Compound  Symmetry  Theory  Remark  ΔE_f [eV atom⁻¹]
tetragonal Cs2CuBrCl6  I4/mmm, No. 139  HSE06 hybrid DFT  -  -1.06
tetragonal NiBi4  P4/nbm, No. 125  PET-OMat-S (machine-learned potential)  -  0.06
tetragonal ordered Ba0.5Sr0.5La4Mg  I4/mmm, No. 139  HSE06 hybrid DFT  doubtful: it includes the strain energy of another functional's geometry  0.00
monoclinic ZrMo3Hf2Ta2C4N4  C2/m, No. 12  PET-MAD-S 1.6 (machine-learned potential)  -  -0.86